Calculated properties

r²SCAN run on amorphous InGaZnO4, O atom (bonded to 2 In and 2 Ga; to 2 Ga and 1 Zn without the defect; 1.70 Å from the defect) at an O vacancy holding one H (charge -1; as H on metal; the missing O was bonded to 2 Ga and 1 Zn; nearest metals In at 2.0 Å, In at 2.1 Å, In at 2.4 Å, Ga at 2.8 Å and Ga at 3.5 Å) (remark: not checked against measurements; a learned potential made the glass; it may ionize in a larger cell; metals trap two of the electrons, and in HSE06 such forms are almost never as stable as charge +1; without the cell's charged background, about 0.2 eV higher per unit of positive charge; with the core hole its sign may differ) finished: initial-state oxygen 1s core-electron binding energy minus its mean value in the film without defects = 0.13 eV, O 1s binding energy shift without final-state effects, relative to the same atom in the absence of the defect = 0.11 eV